Computed values

Q: What does CAM-B3LYP give for RbAgSe (space group P4/nmm)?
A: The calculated lowest direct band-gap energy E_dir is 3.980 eV.

Task: estimate the vdW-DF-cx result for LiHfPdAl (space group F-43m).
Answer: C44 104.7 GPa, Poisson's ratio from the Hill-averaged bulk and shear moduli 0.259, longitudinal sound velocity v_l (polycrystalline) 5.095 km s⁻¹, transverse elastic wave velocity in the polycrystal 2.906 km s⁻¹ and elastic-constant Debye temperature T_D 384.6 K

Q: What does GGA-PBEsol give for GaAl2PAs2 (space group P3m1) (under 4 GPa pressure)?
A: The wavenumber of the lowest-lying optical phonon at the Brillouin zone centre (negative if imaginary) is 55.00 cm^-1, the orientation-averaged phonon thermal conductivity at 300 K is 29.47 W/(m·K), the κ_L perpendicular to c at 300 K is 32.95 W/(m·K), the κ_ph ∥ c at 300 K is 22.52 W/(m·K) and the κ_l,avg (300 K, no isotope scattering) is 29.75 W/(m·K).

Q: What does HSE give for BaSrPdGa (space group R3m)?
A: The wavenumber of the lowest-lying optical phonon at the Brillouin zone centre (negative if imaginary) is 50.35 cm^-1.

Q: What does LAK give for Ti4N2AsSb (space group P-6m2)?
A: The N(E) within ~0.2 eV of E_F is 0.515 states/eV per atom.

Task: estimate the vdW-DF-C09 result for TiNbRuAl5 (space group P4/mmm).
Answer: N(E) within ~0.2 eV of E_F 0.685 states/eV per atom

Q: What does HISS give for CaAg3Ga2 (space group Cmmm) ((001) biaxial strain, ε = +2%)?
A: The calculated band gap is 0.00 eV.

Q: What does HSE give for Tl2Ga3P3S3 (space group Pm) (lattice fixed to that of Tl2In3P3S3) (remark: without LO-TO splitting)?
A: The maximum zone-center phonon frequency (no LO-TO splitting) is 366 cm^-1.

Q: What does HSE give for BaPtZnIn (space group R3m)?
A: The calculated band gap is 0.00 eV.

Task: estimate the HSE result for BaCaCdAg (space group Amm2) (remark: doubtful: it includes the strain energy of another functional's geometry).
Answer: ΔH_f -0.25 eV per atom

Q: What does r2SCAN+rVV10 give for HfSnTe4 (space group P3m1) (remark: doubtful: it includes the strain energy of another functional's geometry)?
A: The ΔH_f is -0.55 eV per atom.

Task: estimate the r2SCAN+D3(BJ)-ATM result for MgCdSn2P4 (space group I-4).
Answer: calculated lowest direct band-gap energy E_dir 1.383 eV

Q: What does HSE give for MoHfFeAl (space group P4mm)?
A: The N(E) within ~0.2 eV of E_F is 0.473 states/eV per atom, the degree of spin polarisation around E_F is -34.12 % and the max. atomic spin moment m_s is 2.715 Bohr magnetons.

Q: What does PET-MAD-S 1.6 (machine-learned potential) give for Ga6AlSb7 (space group R3m)?
A: The Hill shear modulus is 27.72 GPa, the VRH Young's modulus is 70.01 GPa, the C11 is 92.20 GPa, the C12 is 30.85 GPa, the C13 is 24.60 GPa and the C33 is 98.22 GPa.

Task: estimate the mBEEF result for CdPb3S3Se (space group Pmmm).
Answer: volume 26.0 Å³ per atom

Q: What does r²SCAN give for ordered Sr0.5Ca0.5Sb2 (space group P-1) ((001) biaxial strain, ε = +0.5%)?
A: The unit-cell edge length a is 6.494 Å, the unit-cell parameter b is 6.511 Å, the c-axis length is 9.272 Å, the volumetric mass density is 5.442 g/cm3, the mean nearest-neighbour distance is 3.055 Å and the shortest bond length from Ca to its first coordination sphere is 3.332 Å.